Simulation summary

the polar Pca2₁ phase of Hf₀.₅Zr₀.₅O₂ with 6.25 cat.% K and compensating vacancies on 4.69% of O sites (fully relaxed, single Hf₁₅Zr₁₅K₂O₆₁ SQS) was studied in r2SCAN+rVV10 (remark: a more distorted form of the stress-free polar phase is lower), where its mean atomic charge of K from Bader analysis equals 0.81 e, its mean atomic charge of Hf from Bader analysis equals 2.72 e, its mean atomic charge of Zr from Bader analysis equals 2.67 e and its mean atomic charge of O from Bader analysis equals -1.35 e. Within HSE06 on r2SCAN geometries, an O atom (bonded to 3 Ga; 2.16 Å from the defect) at an O vacancy (charge +2; the missing O was bonded to 1 In and 2 Ga; nearest metals Ga at 1.7 Å, Ga at 2.0 Å, In at 2.5 Å, Ga at 3.0 Å and Ga at 3.0 Å) in amorphous In-Ga mixed oxide with a molar In-to-Ga ratio of 1:2 (remark: such values missed their lab check; a learned potential made the glass) is found to have a ¹⁷O quadrupole coupling constant (C_Q) of 5.69 MHz. a regular Si–O bond near the nitrided SiO₂/Si(001) interface (0.9 Å into the amorphous SiO2 from interface 1, total charge 0, reaction: among the atoms of Si-O + H2O, a step that breaks O-H and forms Si-O and O-H) was studied in RPBE + transition-state theory with a kT/h prefactor (remark: one path at one site in one model; a more direct path may be much lower; a higher saddle may be missing; not checked against measurements), where its log10 of the ZPE-corrected reverse rate constant in s⁻¹ at 125 °C equals 7.4 and its log10 of the ZPE-corrected reverse rate constant in s⁻¹ at 400 °C equals 9.9. A Cd–Cd defect pair (Cd(Ga)–Cd(Ga)) in gallium(III) nitride (spin state with total moment 2 μB for defect charge 0 and 1 μB for defect charge -1) was studied in HSE06 (remark: from an extrapolated curve; such values missed their lab check), where its ΔE_rel at q = 0, initial geometry q = -1 equals 0.22 eV and its Huang–Rhys factor on the q = 0 potential energy surface, starting from the q = -1 structure equals 4.5. Within PBE0-D3(BJ)/SMD//B3LYP-D4 with 12 explicit outer waters, the complexation reaction [Ru(C₂H₈N₂)₂(H₂O)₂]³⁺ + C₂H₈N₂ = [Ru(C₂H₈N₂)₃]³⁺ + 2 H₂O in water (ligand, in any protonation state: ethylenediamine) (remark: the same calculation in ωB97M-V/SMD missed its lab check; the method's mean absolute error on like measurements is 3.3 log units; a structure keeps a stray imaginary mode) is found to have a log K for binding at 25 °C of 16.3. Within r2SCAN+rVV10 + harmonic transition-state theory on rescaled r2SCAN geometries and vibrations, migration of the Cl interstitial in tungsten carbide (P6̄m2) (Cl on the C site with that C atom displaced, slowest direction (nearly isotropic)) (remark: not checked against measurements; the small cell strains the interstitial, raising its energy; the small cell strains the saddle, raising its energy; a lower path may have been missed; most of the impurity would be trapped at vacancies, so a measured diffusivity would be lower) is found to have a log₁₀ D (D in m²/s) at 100 °C of -73.1, a log₁₀ D (D in m²/s) at 400 °C of -43.5, a log₁₀ D (D in m²/s) at 800 °C of -29.9, an apparent activation energy of the diffusion coefficient at 400 °C of 4.90 eV and a log₁₀[D₀/(m² s⁻¹)] at 400 °C of -6.8. Within optB86b-vdW on r2SCAN geometries, interstitial Ir in titanium monosilicide (Pnma) (remark: not checked against measurements) is found to have a heat of solution of Ir from bulk iridium of 3.10 eV. CH₂CH₂OH adsorbed on the MeCp-precovered Ru(0001) surface (1.9 MeCp/nm²) (slab area 1.59 × 10⁻¹⁴ cm² per cell) was studied in RPBE//rev-vdW-DF2 (remark: the same calculation in rev-vdW-DF2 missed its lab check on clean surfaces), where its E_form (ref. CH₄(g), H₂O(g), H₂(g)) equals 2.71 eV. the polar Pca2₁ phase of Hf₀.₂₅Zr₀.₇₅O₂ with 6.25 cat.% La and compensating vacancies on 1.56% of O sites (fully relaxed, single Zr₂₃Hf₇La₂O₆₃ SQS) was studied in HSE06 (remark: not checked against measurements), where its bulk modulus K (VRH) equals 193 GPa and its GH equals 98 GPa. Within HSE06-D3(BJ)//r2SCAN+rVV10 with a ωB97M-V cluster correction, the reaction N-H* + N-InMe2* → (N)2InMe* + CH4 (later ligand exchange; following N-H* + InMe3 → N-InMe2* + CH4; the grafted In is bonded to one N and two NH2 of the surface) on β-Si₃N₄(0001) slab with 6.0 NH₂ and 6.0 NH surface sites per nm² (simulation box cross-sectional area: 1.50 nm2) (remark: r2SCAN+rVV10 missed its lab check on barriers) is found to have a reaction barrier of 1.53 eV and a reverse activation barrier Ea,r with respect to the adsorbed products of 1.84 eV. Within r2SCAN, interstitial Mg at the perfect screw dislocation in boron nitride (F4̄3m) (b = 1/2⟨110⟩, ξ ∥ ⟨110⟩, lowest-energy core among those found, 10.2 Å of line per defect) (remark: this method missed its lab check in Si) is found to have a segregation energy from the bulk (charge state +2) to the dislocation core (charge state 0), Fermi level at mid-gap, sign chosen so that positive means attraction of 7.88 eV, a dislocation binding energy of the defect with charge +2, positive if attractive of 5.72 eV, a dislocation binding energy of the defect with charge +1, positive if attractive of 7.63 eV, a dislocation binding energy of the defect with charge 0, positive if attractive of 7.64 eV and a dislocation binding energy of the defect with charge -2, positive if attractive of 9.51 eV. Within collision-limit rate theory on ωB97M-V//ωB97X-D3(BJ), the gas-phase conversion of Zr(NH₂)₂F₂ to Zr(NH₂)₃F via protonolysis by NH₃ with release of HF (remark: this method missed its lab check on rates; no saddle was found, and the real rate may be far lower) is found to have a log10 of an upper limit on the reaction probability per collision at 100 °C in the high-pressure limit of -16.7, a log10 of an upper limit on the reaction probability per collision at 200 °C in the high-pressure limit of -13.2, a log10 of an upper limit on the reaction probability per collision at 300 °C in the high-pressure limit of -11.0 and a log10 of an upper limit on the reaction probability per collision at 400 °C in the high-pressure limit of -9.3. Within r2SCAN+rVV10//rev-vdW-DF2, SiH₃N(CH₃)₂ adsorbed on the Ti-precovered Si-terminated C54-TiSi₂(111) surface (17.6 Ti/nm²) (slab area 1.36 × 10⁻¹⁴ cm² per cell) (remark: the same calculation in rev-vdW-DF2 missed its lab check on clean surfaces; the program warned about an electronic state; an adsorbed state may be short-lived; it may split as it lands) is found to have an energy of adsorption (negative = exothermic) of -2.81 eV. the gas-phase ligand exchange Zr(N(CH3)2)4 + Si2H6 → ZrH(N(CH3)2)3 + CH3N(CH3)SiH2SiH3 was studied in ωB97X-D3(BJ), where its Zr–N interatomic distance for the bond that reacts in the first reactant equals 2.05 angstrom, its Mayer bond order of the reacting Zr-N bond in the first reactant equals 0.90, its q_Hirshfeld(Zr) in the first reactant equals 0.67 e, its length of the reacting Si–H bond in the second reactant equals 1.49 angstrom, its Mayer bond order of the reacting Si-H bond in the second reactant equals 0.95 and its Si Hirshfeld charge (reaction site, second reactant) equals 0.2 e. An O atom (neighbours In at 2.07 Å (which has 5 O), In at 2.13 Å (6 O), In at 2.15 Å (5 O)) in amorphous InGaZnO₄ with a low mass density of 5.24 g cm⁻³ (defect-free, melt-quenched sample 6, broadened by 1 eV, energy scale aligned to the experimental peak of ZnO) was studied in LAK with a full core hole on r2SCAN geometries (remark: not checked against measurements; a learned potential made the glass), where its oxygen K-edge photoabsorption cross section at peak 1 of 4 equals 0.95 Mb, its oxygen K-edge photoabsorption cross section at peak 2 of 4 equals 0.67 Mb, its O K-edge XANES peak cross-section (peak 3 of 4) equals 0.59 Mb and its σ_abs at the 4th of 4 O K-edge maxima equals 0.39 Mb. Within r2SCAN+rVV10, a shorted capacitor of wurtzite Al0.67Sc0.33N (0001) between Ti-ended TiN(111) electrodes (8 cation planes thick, ordered alloy with zigzag chains of the rarer cation, rock-salt TiN strained to fit the film, single domain, with Mg in place of all the outermost cations at its top interface, polarized toward the top interface, at the interface that the polarization points toward) (remark: not checked against measurements; the electrode is strained by up to 5.6%; an interface reacted; the film reconstructed here) is found to have a distance between the film's outermost cation plane and the first electrode plane of 2.56 angstrom, an intralayer buckling of the electrode's 1st layer of 0.14 angstrom, a σ_Bader (electrode half next to the interface) of 10.98 e/nm², an average Bader charge of the film's outermost N atoms of -1.91 e and a signed distance from the film's outermost cation plane to its outermost nitrogen atom (outward positive) of 1.39 angstrom.